| compound | symmetry | case | method | remark | result |
|---|---|---|---|---|---|
| α-cristobalite SiO2(101) with 4.9 single silanols per nm² | - | reaction O-SiHMe(OEt)* + H2O → O-SiHMe(OH)* + EtOH (co-reactant's ligand exchange; following O-H* + SiHMe(OEt)2 → O-SiHMe(OEt)* + EtOH; the grafted Si is bonded to one O of the surface), 1.63 nm² cell | HSE06-D3(BJ)//r²SCAN+rVV10 with a ωB97M-V cluster correction | r2SCAN+rVV10 missed its lab check on barriers; a higher saddle may lie on the way | energy barrier relative to the adsorbed reactants 1.40 eV; TS energy relative to isolated reactants 0.64 eV; transition-state energy relative to the adsorbed products 1.37 eV |
| (001)Si/HfO2 structure | - | Si dangling bond (backed by three Si) (charge 0; spin moment 1 μB; 0.7 Å into the Si from the interface; nearest its centre are Si at 0.0 Å, Si at 2.3 Å and Si at 2.3 Å) in a stack | PBEsol on HSE06 geometries | atoms' shifts narrowly missed their lab check; one small model of the interface | initial-state shift in the 1s binding energy of one oxygen atom caused by the defect centered 4.1 Å away -0.01 eV; initial-state shift in the 2p binding energy of one silicon atom caused by the defect centered 4.1 Å away 0.01 eV |
| GaN(10-10) terminated by one NH2 per top Ga and one H per top N, after NH2→Cl substitution of 2.0 per nm² | - | reaction NH2(surface) + HCl(g) → Cl(surface) + NH3(g), A = 0.99 nm² per surface cell | r²SCAN+rVV10 | not checked against measurements | average reaction energy from zero to this coverage -1.15 eV; mean reaction energy between 1.0 nm⁻² and this coverage -1.15 eV |
| Ga-site vacancy close to the Al2SiO5/GaN(0001) interface | - | 6.1 Å into GaN off interface 1, the Ga polar face (0001) of GaN abutting Al2SiO5, 4 N bonds, Fermi level at the valence-band edge of GaN, Ga referenced to α-Ga | HSE | one site in one model; a broken-symmetry spin state; a hybrid's energy for a metal is a doubtful reference; not checked against measurements | formation energy of the +1 charge state 7.10 eV |
| transition state of the gas-phase ligand exchange MoCp2Cl2 + BH3 → MoHCp2Cl + BH2Cl | - | singlet pathway | ωB97X-D3(BJ) | - | Mo···Cl separation in the bond undergoing cleavage 3.12 angstrom; MBO of the breaking Mo–Cl bond 0.26; B···H separation in the bond undergoing cleavage 1.23 angstrom; MBO of the breaking B–H bond 0.72; incipient Mo–H bond distance 2.25 angstrom; Mayer bond order between the bond-forming Mo and H atoms 0.20 |
| rutile GeO2 | P42/mnm | Ga on Ge's site next to Si on Ge's site, charge 0, spin 1/2, about Cs symmetry, nucleus: Si with 6 O at 1.74 to 1.84 Å, part of the defect, 1.84 Å from the atom with the most spin | HSE | the isotropic part lacks core polarization | Si-29 contact hyperfine constant 19.5 MHz; anisotropic ²⁹Si hyperfine constant b (A∥ = a + 2b) -0.48 MHz |
| single H atom adsorbed on the distorted bare (100) surface of cubic TaN | - | - | RPBE | not checked against measurements; a soft, vacancy-free slab, unlike the real crystal | adsorption energy referenced to the isolated gas-phase atom (negative if bound) -2.653 eV |
| Si,Sn co-doped antipolar orthorhombic Pbca HfO2 with 6.25% Si and 6.25% Sn on the cation sites | - | zero pressure, one Hf28Si2Sn2O64 SQS | r²SCAN+rVV10 | - | effective coordination number of Si 4.7; mean bond distance of Si to its bonded neighbours 1.767 angstrom; effective coordination number of Hf 6.8; mean bond distance of Hf to its bonded neighbours 2.129 angstrom; effective coordination number of Sn 6.7; mean bond distance of Sn to its bonded neighbours 2.122 angstrom |
| gaseous W(PF3) | - | name: (trifluorophosphine)tungsten | G0W0@ωB97X-D3(BJ)//ωB97X-D3(BJ) | not checked against measurements; a ground state's spin is unsure | E_B of occupied level 1 (numbered from the HOMO, degenerate levels grouped) 6.6 eV; E_B of occupied level 2 (numbered from the HOMO, degenerate levels grouped) 7.6 eV; E_B of occupied level 3 (numbered from the HOMO, degenerate levels grouped) 7.7 eV; E_B of occupied level 4 (numbered from the HOMO, degenerate levels grouped) 7.9 eV; E_B of occupied level 5 (numbered from the HOMO, degenerate levels grouped) 8.4 eV; E_B of occupied level 6 (numbered from the HOMO, degenerate levels grouped) 8.6 eV |
| bare TiN(100) + 8.4 Cl/nm² | - | recoil ejection of TiCl from the surface, whole TiCl group kicked along the outward surface normal, 5 Ti–N bonds to the surface, group's Ti atom 2.21 Å below the topmost atom, 0.71 nm² cell, 0 K | r²SCAN | - | average Ti-N bond length to the surface before the kick 2.16 angstrom; d(Ti-Cl) within the group, prior to the kick 2.21 angstrom; total Bader charge of the group before recoil 1.44 e; Bader charge on the kicked Ti atom before the kick 1.93 e; pre-recoil average Bader net charge of the nitrogen atoms bonded to it -1.64 e |
| scission of the Si–P linkage in SiH2(OH)–PH2 (cluster representing Si:P) by the NH2O⁻ anion in water | - | 3 added explicit waters, c(etchant) = 1 mol/L, along the associative path | r²SCAN-D4/SMD//B3LYP-D4 | this method missed its lab check | G(product complex) − G(separated reactants) at 25 °C -73.9 kJ/mol |
| cleavage reaction N2H4(a) → 2 NH2(a) on the N(CH3)2-covered Mo(110) facet (2.7 N(CH3)2 per square nanometre) | - | lateral cell area: 1.12 nm² | harmonic transition-state theory on rev-vdW-DF2 | this method missed its lab check on clean surfaces' barriers | log10 k_fwd (s⁻¹) at 200 °C 12.0; log10 k_fwd (s⁻¹) at 300 °C 12.3; log10 k_fwd (s⁻¹) at 400 °C 12.5; log10 of the reverse rate constant in s⁻¹ at 300 °C, per site at unit coverages -14.4 |
| monoclinic HfO2 | P21/c | Y on Hf's site next to interstitial Cu, charge -1, spin 1/2, about C1 symmetry, nucleus: Hf with 7 O at 2.08 to 2.27 Å and 1 Cu at 2.70 Å, 2.7 Å from the atom with the most spin | r²SCAN on HSE06 geometries | this charge is never the stable one | net unpaired spin inside the atomic Voronoi polyhedron 0.105 electrons |
| HF-assisted aqueous peroxyacetic acid oxidation of Si-H in the SiH2(SiH3)-H model cluster of silicon | - | microsolvated by 3 additional waters, 1 M etchant with its components preassociated, oxidation in a single step | LC-ωPBE-D3(BJ)/SMD//B3LYP-D4 | this method missed its lab check | relative Gibbs energy of the pre-reactive complex (25 °C, separated reactants as zero) 26.4 kJ/mol; ΔG_TS relative to separated reactants, Si-O formation, H-O formation, Si-H scission, O-O scission and H transfer, 25 °C 156.2 kJ/mol; G(product complex) − G(separated reactants) at 25 °C -397.1 kJ/mol |
| surface reaction AlH(CH3)2* + CuCl* → AlH(CH3)2Cl* + Cu* on an Al/Cu-terminated η2-CuAl(001) slab in the b < c < a axis setting | - | - | RPBE//rev-vdW-DF2 | this method puts whole depositions too far uphill | ΔE of reaction with adsorbates at infinite separation 0.09 eV |
| titanium tantalum nitride TiTaN2 | #141 | antimony substituting for tantalum, ordered alloy | optB86b-vdW on r²SCAN geometries | not checked against measurements | defect formation energy of dissolved Sb, chemical potentials fixed by bulk Sb and bulk Ta 6.29 eV |